GeH2K2 (No. 11)
functional: r2SCAN meta-GGA
crystallographic density D_x: 2.14 g/cc
formation energy ΔE_cp relative to the most competing phases: 16 meV/atom
E_coh per atom: 2.29 eV/atom

Fe2Mn2P12Th (No. 12)
functional: r2SCAN meta-GGA
crystallographic density D_x: 5.65 g/cc
formation energy ΔE_cp relative to the most competing phases: 42 meV/atom
E_coh per atom: 4.21 eV/atom
total density of states (TDOS) at E_F: 0.16 per eV per atom